DFT results

Task: estimate the r2SCAN result for Al8 Ga3 (space group C2/m).
Answer: ratio of absorption cross-section to particle volume for a small sphere suspended in water at wavelengths of 400 to 700 nm 2.2 μm²/μm³ and ratio of absorption cross-section to particle volume for a small sphere suspended in water at wavelengths of 700 to 1350 nm 0.84 μm²/μm³

Task: estimate the r2SCAN result for Hf1 Pd2 Zn3 (space group P6/mmm).
Answer: ratio of absorption cross-section to particle volume for a small sphere suspended in water at wavelengths of 400 to 700 nm 20 μm²/μm³ and ratio of absorption cross-section to particle volume for a small sphere suspended in water at wavelengths of 700 to 1350 nm 5.2 μm²/μm³

Task: estimate the r2SCAN result for Ca4 Cu1 Mg3 (space group P4/mmm).
Answer: ratio of absorption cross-section to particle volume for a small sphere suspended in water at wavelengths of 400 to 700 nm 36 μm²/μm³ and ratio of absorption cross-section to particle volume for a small sphere suspended in water at wavelengths of 700 to 1350 nm 6.5 μm²/μm³

Q: What does r2SCAN give for Ca2 P2 Pt5 (space group P4/mmm)?
A: The ratio of absorption cross-section to particle volume for a small sphere suspended in water at wavelengths of 400 to 700 nm is 16 μm²/μm³ and the ratio of absorption cross-section to particle volume for a small sphere suspended in water at wavelengths of 700 to 1350 nm is 3.1 μm²/μm³.

Q: What does r2SCAN give for BaAg2In2 (space group I4/mmm)?
A: The ratio of absorption cross-section to particle volume for a small sphere suspended in water at wavelengths of 400 to 700 nm is 30 μm²/μm³ and the ratio of absorption cross-section to particle volume for a small sphere suspended in water at wavelengths of 700 to 1350 nm is 3.6 μm²/μm³.

Q: What does r2SCAN give for ZrTa5Ru6 (space group P2/m)?
A: The ratio of absorption cross-section to particle volume for a small sphere suspended in water at wavelengths of 400 to 700 nm is 8.7 μm²/μm³ and the ratio of absorption cross-section to particle volume for a small sphere suspended in water at wavelengths of 700 to 1350 nm is 4.1 μm²/μm³.

Q: What does r2SCAN give for Ag2 Mg1 Pd2 (space group C2/m)?
A: The ratio of absorption cross-section to particle volume for a small sphere suspended in water at wavelengths of 400 to 700 nm is 26 μm²/μm³ and the ratio of absorption cross-section to particle volume for a small sphere suspended in water at wavelengths of 700 to 1350 nm is 5.6 μm²/μm³.

Q: What does r2SCAN give for Heusler YPd2Bi?
A: The ratio of absorption cross-section to particle volume for a small sphere suspended in water at wavelengths of 400 to 700 nm is 21 μm²/μm³ and the ratio of absorption cross-section to particle volume for a small sphere suspended in water at wavelengths of 700 to 1350 nm is 4.0 μm²/μm³.